Task: estimate the r²SCAN result for NpH2 in Fm-3m (remark: not the ground state; doubtful: the cells may be in different spin or electronic states, so their differences needn't come from the stated change).
Answer: density of electronic states g(E) within roughly 0.4 eV on either side of the Fermi level 0.946 states/eV per atom, DOS spin polarization near EF 64.08 % and max. atomic spin moment ms 3.024 μB

Task: estimate the PBEsol+DMFT result for tetragonal Fe2Na2OSe2 in I4/mmm.
Answer: maximum dynamically screened moment of a d shell in the paramagnetic state 3.506 μB and largest equal-time local magnetic moment of any d shell 3.564 μB